Computed values

1. α-gallium oxide [No. 167], point defect Ge_Ga, N_defect = 1e20 cm^-3, charge state +1, free-carrier scattering omitted: r²SCAN + T-matrix and Boltzmann transport (remark: this method missed its lab check on dopants that give free carriers) mean phonon-defect scattering rate from the mass change alone (1.5 THz) 0.00044 ns⁻¹, mean phonon-defect scattering rate from the mass change alone (2 THz) 0.0016 ns⁻¹, mean phonon-defect scattering rate from the mass change alone (3 THz) 0.012 ns⁻¹, mean phonon-defect scattering rate from the mass change alone (4 THz) 0.088 ns⁻¹, mean phonon-defect scattering rate from the mass change alone (6 THz) 0.16 ns⁻¹, mean phonon-defect scattering rate from the mass change alone (8 THz) 0.22 ns⁻¹
2. 3C-silicon carbide [No. 216], point defect Zr_C, q = +2, Zr relaxed off-site to a vacancy–interstitial-like geometry, no electron–phonon scattering, defect density 1e20 cm⁻³: HSE06 (partly with r²SCAN force constants) + T-matrix and Boltzmann transport (remark: the same calculation in r2SCAN missed its lab check on dopants that give free carriers; from a small supercell, whose images affect the defect strongly) mean phonon-defect scattering rate from the mass change alone (2 THz) 0.64 ns⁻¹, mean phonon-defect scattering rate from the mass change alone (3 THz) 4.5 ns⁻¹, mean phonon-defect scattering rate from the mass change alone (4 THz) 26 ns⁻¹, mean phonon-defect scattering rate from the mass change alone (6 THz) 330 ns⁻¹, mean phonon-defect scattering rate from the mass change alone (8 THz) 99 ns⁻¹, mean phonon-defect scattering rate from the mass change alone (12 THz) 65 ns⁻¹
3. MgO [Fm-3m], Zr on Mg's site, charge +2, no free-carrier scattering, 1e20 defects/cm³: HSE06 (partly with r²SCAN force constants) + T-matrix and Boltzmann transport (remark: the same calculation in r2SCAN missed its lab check on dopants that give free carriers) mean phonon-defect scattering rate from the mass change alone (2 THz) 0.98 ns⁻¹, mean phonon-defect scattering rate from the mass change alone (3 THz) 9.1 ns⁻¹, mean phonon-defect scattering rate from the mass change alone (4 THz) 93 ns⁻¹, mean phonon-defect scattering rate from the mass change alone (6 THz) 110 ns⁻¹, mean phonon-defect scattering rate from the mass change alone (8 THz) 31 ns⁻¹, mean phonon-defect scattering rate from the mass change alone (12 THz) 20 ns⁻¹
4. zinc-blende GaAs [F-43m], Sn on Ga's site, charge +1, no free-carrier scattering, 1e20 defects/cm³: PBEsol (partly with r²SCAN force constants) + T-matrix and Boltzmann transport (remark: the same calculation in r2SCAN missed its lab check on dopants that give free carriers) mean phonon-defect scattering rate from the mass change alone (0.5 THz) 0.0071 ns⁻¹, mean phonon-defect scattering rate from the mass change alone (1 THz) 0.17 ns⁻¹, mean phonon-defect scattering rate from the mass change alone (1.5 THz) 2.6 ns⁻¹, mean phonon-defect scattering rate from the mass change alone (2 THz) 16 ns⁻¹, mean phonon-defect scattering rate from the mass change alone (3 THz) 9.6 ns⁻¹, mean phonon-defect scattering rate from the mass change alone (4 THz) 3.1 ns⁻¹
5. zincblende Ge0.5Si0.5, point defect Zn_Ge, ordered structure, -2 charge state, defect concentration 1×10²⁰ cm⁻³, electron-phonon scattering neglected: HSE06 (partly with r²SCAN force constants) + T-matrix and Boltzmann transport (remark: the same calculation in r2SCAN missed its lab check on dopants that give free carriers; the real, disordered material conducts heat much less well) mean phonon-defect scattering rate from the mass change alone (0.5 THz) 9.4e-05 ns⁻¹, mean phonon-defect scattering rate from the mass change alone (1 THz) 0.0016 ns⁻¹, mean phonon-defect scattering rate from the mass change alone (1.5 THz) 0.0094 ns⁻¹, mean phonon-defect scattering rate from the mass change alone (2 THz) 0.040 ns⁻¹, mean phonon-defect scattering rate from the mass change alone (3 THz) 0.59 ns⁻¹, mean phonon-defect scattering rate from the mass change alone (4 THz) 1.1 ns⁻¹
6. rhombohedral indium gallium zinc oxide [No. 160], point defect Au_Ga, ordered host, 1×10²⁰ defects per cm³ in charge state 0: r²SCAN + T-matrix and Boltzmann transport (remark: this method missed its lab check; the real, disordered material conducts heat much less well) mean phonon-defect scattering rate from the mass change alone (0.5 THz) 0.020 ns⁻¹, mean phonon-defect scattering rate from the mass change alone (1 THz) 0.35 ns⁻¹, mean phonon-defect scattering rate from the mass change alone (1.5 THz) 2.3 ns⁻¹, mean phonon-defect scattering rate from the mass change alone (2 THz) 9.7 ns⁻¹, mean phonon-defect scattering rate from the mass change alone (3 THz) 20 ns⁻¹, mean phonon-defect scattering rate from the mass change alone (4 THz) 45 ns⁻¹
7. alpha-alumina, point defect Be_Al, q = -1, Be relaxed off-site, no electron–phonon scattering, defect density 1e20 cm⁻³: r²SCAN + T-matrix and Boltzmann transport (remark: this method missed its lab check on dopants that give free carriers) mean phonon-defect scattering rate from the mass change alone (2 THz) 0.030 ns⁻¹, mean phonon-defect scattering rate from the mass change alone (3 THz) 0.15 ns⁻¹, mean phonon-defect scattering rate from the mass change alone (4 THz) 0.49 ns⁻¹, mean phonon-defect scattering rate from the mass change alone (6 THz) 2.8 ns⁻¹, mean phonon-defect scattering rate from the mass change alone (8 THz) 12 ns⁻¹, mean phonon-defect scattering rate from the mass change alone (12 THz) 20 ns⁻¹
8. c-boron nitride, point defect Si_B, N_defect = 1e20 cm^-3, charge state +1, free-carrier scattering omitted: PBEsol (partly with r²SCAN force constants) + T-matrix and Boltzmann transport (remark: the same calculation in r2SCAN missed its lab check on dopants that give free carriers) mean phonon-defect scattering rate from the mass change alone (3 THz) 0.047 ns⁻¹, mean phonon-defect scattering rate from the mass change alone (4 THz) 0.16 ns⁻¹, mean phonon-defect scattering rate from the mass change alone (6 THz) 1.1 ns⁻¹, mean phonon-defect scattering rate from the mass change alone (8 THz) 4.9 ns⁻¹, mean phonon-defect scattering rate from the mass change alone (12 THz) 75 ns⁻¹, mean phonon-defect scattering rate from the mass change alone (16 THz) 75 ns⁻¹
9. monoclinic HfO2 [P21/c], Be on Hf's site, charge -2, Be relaxed off the site, like an interstitial beside a vacancy, no free-carrier scattering, 1e20 defects/cm³: HSE06 (partly with r²SCAN force constants) + T-matrix and Boltzmann transport (remark: the same calculation in r2SCAN missed its lab check on dopants that give free carriers; the host's anharmonic force constants fit less well than usual) mean phonon-defect scattering rate from the mass change alone (1.5 THz) 0.86 ns⁻¹, mean phonon-defect scattering rate from the mass change alone (2 THz) 2.6 ns⁻¹, mean phonon-defect scattering rate from the mass change alone (3 THz) 14 ns⁻¹, mean phonon-defect scattering rate from the mass change alone (4 THz) 38 ns⁻¹, mean phonon-defect scattering rate from the mass change alone (6 THz) 53 ns⁻¹, mean phonon-defect scattering rate from the mass change alone (8 THz) 17 ns⁻¹
10. cubic diamond (carbon), point defect Na_C, defect density 1e20 cm-3, +1 charge state, 2 unpaired spins, electron-phonon scattering not included: HSE06 (partly with r²SCAN force constants) + T-matrix and Boltzmann transport (remark: the same calculation in r2SCAN missed its lab check on dopants that give free carriers; leaves out scattering by the defect's spin or reorientation; rough, as its spin state depends on the k-points) mean phonon-defect scattering rate from the mass change alone (4 THz) 0.036 ns⁻¹, mean phonon-defect scattering rate from the mass change alone (6 THz) 0.20 ns⁻¹, mean phonon-defect scattering rate from the mass change alone (8 THz) 0.75 ns⁻¹, mean phonon-defect scattering rate from the mass change alone (12 THz) 6.8 ns⁻¹, mean phonon-defect scattering rate from the mass change alone (16 THz) 46 ns⁻¹, mean phonon-defect scattering rate from the mass change alone (24 THz) 43 ns⁻¹